r²SCAN predicts that MgCN2 in I-42d (remark: without LO-TO splitting) has a maximum zone-center phonon frequency (no LO-TO splitting) of 2123 cm⁻¹.
optB88-vdW predicts that LaLuAg2O2 in Imma has a formation energy from the elements of -2.15 eV atom⁻¹.
GGA-PBEsol predicts that NbW₃Si₈ in Pmmm, No. 47 has a formation energy from the elements of -0.48 eV atom⁻¹.
r²SCAN predicts that Pd₂AuSbSn in P3m1, No. 156 has a density ρ of 10.89 g cm⁻³, a ⟨d_NN⟩ of 2.720 Å, a cell parameter a of 4.492 Å, a c of 5.673 Å and an average nearest-neighbor distance at the 8-coordinate Sb site of 2.915 Å.
r²SCAN gives BaFe₂Si₂N in I4/mmm, No. 139 a density ρ of 5.540 g cm⁻³, a ⟨d_NN⟩ of 2.130 Å, a cell parameter a of 3.930 Å, a c of 12.39 Å and an average nearest-neighbor distance at the 4-coordinate Fe site of 2.387 Å.
sX-LDA gives HfZrPtSe6 in P3m1 (+1% biaxial strain in the (0001) plane) a V/N of 23.2 Å³/atom.
LDA gives MgLu3N in Pm-3m an isotropic Poisson ratio (VRH) of 0.239, a v_L (polycrystal) of 4.250 km/s, a speed of sound (shear waves, polycrystal) of 2.489 km/s and a Debye temperature from elastic wave velocities of 303.7 K.
GGA-PBEsol gives Ta₂Ti₂GeSi in P4mm, No. 99 (remark: without LO-TO splitting) a maximum zone-center phonon frequency (no LO-TO splitting) of 419 cm⁻¹.
WC predicts that HfAuAl in F4̄3m, No. 216 has a formation energy from the elements of -0.56 eV atom⁻¹.
LDA gives ZrTiS₆ in Pm, No. 6 a V/N of 18.5 Å³/atom.
PET-OMAD-S (machine-learned potential) predicts that Al₂NP in Pmn2₁, No. 31 (-1.5% biaxial strain in the (001) plane) has a V/N of 14.3 Å³/atom.
SevenNet-l3i5 (machine-learned potential) gives Ta₅V in Cmmm, No. 65 (+2.25% biaxial strain in the (010) plane, other dimensions held) (remark: without LO-TO splitting) a maximum zone-center phonon frequency (no LO-TO splitting) of 194 cm⁻¹.
DD-r2SCANH gives TeSe₃O₈ in Pm, No. 6 a calculated VBM–CBM gap of 5.78 eV.
LDA predicts that ZrAl₂Ga in I4/mmm, No. 139 (remark: without LO-TO splitting) has a maximum zone-center phonon frequency (no LO-TO splitting) of 301 cm⁻¹.
HSE12s gives CrGeS₂ in R3̄m, No. 166 (remark: not the ground state) a calculated VBM–CBM gap of 0.00 eV.
PET-OMat-S (machine-learned potential) predicts that Zn₂STe in P3m1, No. 156 (-1.2% biaxial strain in the (11-20) plane) (remark: without LO-TO splitting) has a maximum zone-center phonon frequency (no LO-TO splitting) of 316 cm⁻¹.